First-principles data

formula	symmetry	system	functional	remark	electron band mass [m_e]	experimental value
Mg2PbS3	#156	-	HSE06	-	0.69	-
SrSnOSe2	P212121	-	r2SCAN	-	0.31	-
Mg6SeTe5	#12	+1.2% shear deformation between [001] and [010]	r2SCAN-L	doubtful	0.25	-
NbO6VZn	#8	uniaxial ε_[100] = +2%, ε⊥ = 0	r2SCAN	doubtful	2.45	-
Ba2PBr	R-3m	-	r2SCAN	-	0.48	-
Tl2PuCl6	P-3m1	-	HLE17	doubtful	2.69	-
GaO4V	#12	-	r2SCAN	doubtful	1.82	-
AsI4O12Rb	#5	-	r2SCAN	doubtful	1.57	-
CsVCl6	F-43m	-	PBEsol	-	2.21	-
AgAuCs2Se2	#187	-	HSE12	doubtful: the gap is so narrow that the bands may be inverted	0.03	-
Hf2O9Pb3Zr	#8	lattice parameters set to Pb3ZrTi2O9 values	LAK	-	0.33	-
BiCdI	#11	-	rMGGAC	-	0.41	-
pyrite-type N2Si	-	uniaxial ε_[001] = +2.4%, ε⊥ = 0	GFN1-xTB (tight binding)	-	2.03	-
La2WO6	Pmn21	-0.75% biaxial strain in the (001) plane	HISS	-	1.40	-
6H-SiC	P63mc	+1.8% shear strain between [11-20] and [1-100]	HSE06	-	0.50	unstrained SiC (6H, P63mc): electron mass 0.69 m_e
InS5ScTe	#1	-	r2SCAN	-	1.06	-